Simulation summary

When α-cristobalite-like carbon dioxide is calculated with r²SCAN, the computed E<sub>g</sub> (direct) is 7.524 eV.
We ran HSE06@PBE on an isolated sheet of orthorhombic antimony trisulfide (3-layer slab) and found that its computed E<sub>g</sub> (direct) is 2.054 eV. In experiments on bulk Sb2S3 (Pnma), the smallest direct gap is 1.72 eV (single crystal, direct, optical absorption).
We ran GGA-PBE on the (110) surface of zircon (ZrSiO<sub>4</sub>) (9.3 Å thin film) and found that its computed E<sub>g</sub> (direct) is 4.536 eV.
When the (11-20) surface of Sr<sub>2</sub>OS (R-3m, rhombohedral) (5.9 Å thin film) is calculated with HSE06@PBE, the computed E<sub>g</sub> (direct) is 2.527 eV.
When the (100) surface of lanthanum copper oxyselenide (LaCuOSe) (P4/nmm, tetragonal) (4.1 Å thin film) is calculated with GGA-PBE, the computed E<sub>g</sub> (direct) is 1.106 eV. When bulk LaCuOSe (P4/nmm) is measured, the band gap is 2.8 eV (direct).
When the (11-20) surface of wurtzite aluminum arsenide (P6<sub>3</sub>mc, hexagonal) (12.0 Å thin film) is calculated with GGA-PBE, the computed E<sub>g</sub> (direct) is 1.678 eV. When bulk AlAs (F-43m) is measured, the smallest direct gap is 2.9 eV (300 K).
When the (11-20) surface of MgHgS<sub>2</sub> (R3m, rhombohedral) (6.2 Å thin film) is calculated with GGA-PBE, the computed E<sub>g</sub> (direct) is 1.818 eV.
We ran HSE06@PBE on the (11-20) surface of GaAlN2 (P3m1) (4.7 Å film) and found that its computed E<sub>g</sub> (direct) is 2.822 eV.